crystal  space group  functional  result
ordered Sr1.75Ca0.25As  R3m  HISS  lowest zone-center optical phonon frequency (negative if imaginary) 52.20 cm^-1
AgInAu2Sn2  R3m  MACE-MPA-0 (machine-learned potential)  V/N 24 Å^3/atom